Computed values

## CaLu2ZrCu4 in R-3m, No. 166, -0.75% [0001] uniaxial strain
PW91 results
near-Fermi-level density of states (DOS, window half-width ≈ 0.2 eV): 0.764 states/eV per atom